Calculated properties

- Sr4GaAl3 [Pmm2]: r2SCAN Ga 4s orbital occupancy per atom 1.4, Ga 4s-band center vs. EF (occupied states) -5.95 eV, Ga 4p orbital occupancy per atom 3.0, Ga 4p-band center vs. EF (occupied states) -1.43 eV, Al 3p orbital occupancy per atom 2.9, Al 3p-band center vs. EF (occupied states) -1.36 eV
- Na2SrPuS4 [P2/m]: r2SCAN magnetization M 0.50 μ_B/atom
- TiCuGe [Pnma]: r2SCAN magnitude of e²qQ/h at the Cu site 4.54 MHz, position of the highest-frequency peak in the copper NQR spectrum 2.48 MHz, principal EFG component Vzz at the Ge site 6.34 ×10²¹ V/m², quadrupole asymmetry parameter for germanium 0.15, magnitude of e²qQ/h at the Ge site 30.1 MHz, position of the highest-frequency peak in the germanium NQR spectrum 5.00 MHz
- Ba3B2S6 [C2/m]: r2SCAN+rVV10 electron density-of-states effective mass 1.4 mₑ, Nc at 300 K 4e+19 cm⁻³, energy separation between the two lowest conduction bands 0.19 eV, valence-band hole effective mass 0.72 mₑ, hole DOS effective mass 1.3 mₑ, effective density of states in the valence band at 300 K 3.8e+19 cm⁻³
- ZrGa [I41/amd]: r2SCAN electronic DOS at the Fermi energy 0.47 per eV per atom
- Ti6MnFe [I4/mmm]: r2SCAN PDOS(EF) of titanium 3d orbitals per eV per atom of Ti 0.70, PDOS(EF) of manganese 3d orbitals per eV per atom of Mn 0.36, PDOS(EF) of iron 3d orbitals per eV per atom of Fe 0.31
- Sc2ZrNiAg2Al3 [Amm2]: r2SCAN PDOS(EF) of scandium 3d orbitals per eV per atom of Sc 0.90, PDOS(EF) of zirconium 4d orbitals per eV per atom of Zr 1.20, PDOS(EF) of nickel 3d orbitals per eV per atom of Ni 0.30, PDOS(EF) of silver 4d orbitals per eV per atom of Ag 0.082, PDOS(EF) of aluminum 3p orbitals per eV per atom of Al 0.35
- Tl3ThCl7 [Cm]: r2SCAN+rVV10 electron effective mass in a direction tilted 4 degrees from the c axis 2.7 mₑ, CB effective mass me* at 4° from the a* direction 7.6 mₑ, electron effective mass along b 7.9 mₑ